ordered Ge1.5Si1.5N4 (R3), O dopant on a N site (O_{N}) (next to 3 Ge), 1-in-16 replacement
functional: PBE
a: 9.537 Å
cell parameter along the c axis: 5.832 Å
mean distance between the dopant and its 3 nearest neighbours: 1.904 Å
volumetric strain based on volume per atom: 1.620 %

Hf2TiC3 (P-3m1), (10-10) facet, film 8.3 angstroms in thickness
functional: PBE
remark: doubtful: it includes the strain energy of another functional's geometry
specific surface energy: 3.90 J/m²

Th2Cu (I4/mcm), (101) facet, film 11.1 angstroms in thickness
functional: r2SCAN
WF: 3.15 eV

TaSiC2 (P6_3mc), neutral interstitial C (C_{i}), 32-atom supercell, referenced to the pure elements
functional: PBEsol
remark: doubtful: it includes the strain energy of another functional's geometry
E_f: 1.66 eV

W3Mn (R-3m)
functional: MACE-MPA-0 (machine-learned potential)
bulk modulus B0: 277 GPa

HfZrSe2Te2 (P3m1), neutral Zr-site vacancy (V_{Zr}), 24-atom supercell
functional: PBE+D3(BJ)
remark: doubtful: the cell, or its vacuum, may be too small for this result
density of electronic states g(E) within roughly 0.4 eV on either side of the Fermi level: 0.315 states/eV per atom

cadmium dichloride (Pnnm), (001) facet, film 9.7 angstroms in thickness
functional: LDA
electron affinity (EA): 5.36 eV

Cd3HgSTeSe2 (Cm)
functional: Stillinger-Weber (force field)
VRH shear modulus G: 26.39 GPa
aggregate Young's modulus Y (VRH): 67.76 GPa
maximum zone-centre vibrational frequency of the computational cell: 339.1 cm-1
ΔH_mix relative to Cd3HgSTe3 (R3m) and Cd3HgSSe3 (R3m): 9.017 meV atom⁻¹
Hill-averaged Poisson ratio: 0.284
vL (polycrystal): 3.745 km s⁻¹